Formula	Case	Functional	Remark	⁶⁷Zn principal hyperfine coupling constant (smallest in magnitude) [MHz]	Intermediate-magnitude principal value of the ⁶⁷Zn hyperfine tensor [MHz]	Largest-magnitude principal value of the ⁶⁷Zn hyperfine tensor [MHz]
OZn	Ag_Zn, charge 0, spin 1/2, about C3v symmetry, nucleus: Zn with 4 O at 1.95 to 1.98 Å, 3.23 Å from the atom with the most spin, mean of 3 alike	HSE	the isotropic part lacks core polarization	-1.91	-3.44	-3.72